| compound | space group | case | functional | result |
|---|---|---|---|---|
| C1 O1 Ti2 | #141 | (110) facet, 6.0 Å thick film | PBEsol+DMFT | max. long-lived d moment (PM state) 0.204 μ_B; largest instantaneous d-shell magnetic moment 1.550 μ_B; quasiparticle mass renormalization 1.242 |
| AlB2-type vanadium diboride | #191 | - | PBEsol+DMFT | max. long-lived d moment (PM state) 0.137 μ_B; largest instantaneous d-shell magnetic moment 1.758 μ_B |
| Ag2 Cr1 O2 | #164 | (10-10) facet, 10.1 Å thick film | PBEsol+DMFT | max. long-lived d moment (PM state) 2.900 μ_B; largest instantaneous d-shell magnetic moment 3.052 μ_B |
| V3Te2 | I4/mmm | sheet, 2 layers | PBEsol+DMFT | max. long-lived d moment (PM state) 0.249 μ_B; largest instantaneous d-shell magnetic moment 1.937 μ_B; quasiparticle mass renormalization 1.301 |
| HfNi7Mn8 | Cmmm | middle pair | PBEsol+DMFT | max. long-lived d moment (PM state) 3.608 μ_B; largest instantaneous d-shell magnetic moment 3.746 μ_B |